First-principles data

a-Ga-Zn-O (cation ratio Ga:Zn = 2:1), Zn atom (neighbours O at 1.91, 1.94, 1.97 and 2.02 Å; nearest metal Ga at 2.97 Å; 4.32 Å from the defect) at an O vacancy (charge +1; the missing O was bonded to 2 Ga and 1 Zn; nearest metals Ga at 1.8 Å, Zn at 2.4 Å, Ga at 3.0 Å, Ga at 3.1 Å and Ga at 3.2 Å); HSE06 on r2SCAN geometries (remark: not checked against measurements; a learned potential made the glass; the isotropic part lacks core polarization; this form is never the stable one in HSE06); isotropic ⁶⁷Zn hyperfine coupling constant: 7.8 MHz; principal ⁶⁷Zn HFCC (smallest in magnitude): 7.2 MHz; principal value of A(⁶⁷Zn) with the second-largest magnitude: 7.3 MHz; ⁶⁷Zn HFC tensor principal value of greatest magnitude: 9.0 MHz
amorphous InGaZnO4 generated with a cooling rate of 3 K/ps, Zn atom (neighbours O at 1.94, 1.97, 2.02 and 2.06 Å; H at 1.81 Å; nearest metal Ga at 2.85 Å; 1.81 Å from the defect) at interstitial H (charge 0; as H on metal; nearest metals Zn at 1.8 Å, Zn at 1.9 Å, Ga at 2.5 Å, Zn at 2.8 Å and Ga at 3.2 Å); LAK on r2SCAN geometries (remark: a learned potential made the glass; the structure isn't a minimum in HSE06; the isotropic part lacks core polarization; this form is never the stable one in HSE06); isotropic ⁶⁷Zn hyperfine coupling constant: -65.4 MHz; principal ⁶⁷Zn HFCC (smallest in magnitude): -50.5 MHz; principal value of A(⁶⁷Zn) with the second-largest magnitude: -62.1 MHz; ⁶⁷Zn HFC tensor principal value of greatest magnitude: -83.4 MHz
a-In-Zn-O (cation ratio In:Zn = 1:2), Zn atom (neighbours O at 1.89, 1.93 and 1.97 Å; nearest metal Zn at 2.77 Å; 2.26 Å from the defect) at an O vacancy (charge +1; the missing O was bonded to 2 In and 2 Zn; nearest metals In at 2.0 Å, Zn at 2.3 Å, Zn at 2.5 Å, In at 2.7 Å and Zn at 3.2 Å); HSE06 on r2SCAN geometries (remark: not checked against measurements; a learned potential made the glass; it may ionize in a larger cell; the isotropic part lacks core polarization; this form is never the stable one in HSE06); isotropic ⁶⁷Zn hyperfine coupling constant: 92.0 MHz; principal ⁶⁷Zn HFCC (smallest in magnitude): 84.0 MHz; principal value of A(⁶⁷Zn) with the second-largest magnitude: 86.0 MHz; ⁶⁷Zn HFC tensor principal value of greatest magnitude: 105 MHz
amorphous Ga-Zn oxide (Ga:Zn = 1:5), Zn atom (neighbours O at 1.93, 1.96, 2.00 and 2.03 Å; nearest metal Zn at 2.91 Å; 5.93 Å from the defect) at an O vacancy holding one H (charge 0; as H on metal; the missing O was bonded to 1 Ga and 2 Zn; nearest metals Ga at 1.6 Å, Zn at 2.1 Å, Zn at 2.9 Å, Zn at 3.1 Å and Zn at 3.5 Å); LAK on r2SCAN geometries (remark: not checked against measurements; a learned potential made the glass; the isotropic part lacks core polarization; this form is never the stable one in HSE06); isotropic ⁶⁷Zn hyperfine coupling constant: 6.1 MHz; principal ⁶⁷Zn HFCC (smallest in magnitude): 5.7 MHz; principal value of A(⁶⁷Zn) with the second-largest magnitude: 5.9 MHz; ⁶⁷Zn HFC tensor principal value of greatest magnitude: 6.7 MHz
a-InGaZnO (In:Ga:Zn = 1:3:2), Zn atom (neighbours O at 1.94, 1.97, 1.98 and 2.07 Å; nearest metal Ga at 2.94 Å; 4.92 Å from the defect) at an O vacancy (charge +1; the missing O was bonded to 1 In and 2 Ga; nearest metals Ga at 1.8 Å, Ga at 1.8 Å, In at 2.5 Å, Ga at 3.0 Å and Zn at 3.2 Å); r²SCAN (remark: not checked against measurements; a learned potential made the glass; the isotropic part lacks core polarization; this form is never the stable one in HSE06); isotropic ⁶⁷Zn hyperfine coupling constant: 12.8 MHz; principal ⁶⁷Zn HFCC (smallest in magnitude): 11.8 MHz; principal value of A(⁶⁷Zn) with the second-largest magnitude: 12.2 MHz; ⁶⁷Zn HFC tensor principal value of greatest magnitude: 14.4 MHz
a-InGaZnO (In:Ga:Zn = 1:1:4), Zn atom (neighbours O at 1.93, 2.01 and 2.02 Å; H at 1.68 and 1.99 Å; nearest metal Zn at 2.65 Å; 1.68 Å from the defect) at an O vacancy holding two H (charge +1; as two H on metals; the missing O was bonded to 1 In and 3 Zn; nearest metals Zn at 1.8 Å, Zn at 1.9 Å, Zn at 2.1 Å, In at 2.6 Å and Ga at 3.2 Å); LAK on r2SCAN geometries (remark: a learned potential made the glass; the isotropic part lacks core polarization; this form is never the stable one in HSE06); isotropic ⁶⁷Zn hyperfine coupling constant: 0.3 MHz; principal ⁶⁷Zn HFCC (smallest in magnitude): 0.5 MHz; principal value of A(⁶⁷Zn) with the second-largest magnitude: -12.0 MHz; ⁶⁷Zn HFC tensor principal value of greatest magnitude: 12.2 MHz
a-InGaZnO (In:Ga:Zn = 5:1:3), Zn atom (neighbours O at 1.96, 1.96 and 2.01 Å; nearest metal Zn at 2.65 Å; 1.84 Å from the defect) with the most spin in its sphere at an O vacancy (charge +1; the missing O was bonded to 3 In and 1 Zn; nearest metals Zn at 1.8 Å, In at 2.1 Å, In at 2.2 Å, In at 2.8 Å and Zn at 3.0 Å); LAK on r2SCAN geometries (remark: not checked against measurements; a learned potential made the glass; it may ionize in a larger cell; the isotropic part lacks core polarization; this form is never the stable one in HSE06); isotropic ⁶⁷Zn hyperfine coupling constant: 258 MHz; principal ⁶⁷Zn HFCC (smallest in magnitude): 249 MHz; principal value of A(⁶⁷Zn) with the second-largest magnitude: 251 MHz; ⁶⁷Zn HFC tensor principal value of greatest magnitude: 275 MHz
a-InGaZnO (In:Ga:Zn = 2:1:3), Zn atom (neighbours O at 1.86, 1.91 and 1.99 Å; H at 1.71 Å; nearest metal Zn at 2.69 Å; 1.71 Å from the defect) at interstitial H (charge 0; as H on metal; nearest metals Zn at 1.7 Å, Zn at 1.8 Å, Zn at 2.1 Å, Zn at 3.5 Å and Ga at 3.5 Å); r²SCAN (remark: a learned potential made the glass; the structure isn't a minimum in HSE06; the isotropic part lacks core polarization; this form is never the stable one in HSE06); isotropic ⁶⁷Zn hyperfine coupling constant: -22.3 MHz; principal ⁶⁷Zn HFCC (smallest in magnitude): -8.1 MHz; principal value of A(⁶⁷Zn) with the second-largest magnitude: -26.7 MHz; ⁶⁷Zn HFC tensor principal value of greatest magnitude: -32.1 MHz